crystal	system	method	zero-point energy change on adsorption (ΔZPE) [eV]	net QTAIM charge on the adsorbate [e]	work function change upon adsorption at one adsorbate per 1.88 nm² [eV]	ω_max of the adsorbate (harmonic) [cm^-1]
AlH2(hfac) adsorbed on Al/Cu-terminated θ-CuAl2(101)	hfac: hexafluoroacetylacetonate	rev-vdW-DF2	-0.03	-1.57	0.25	3101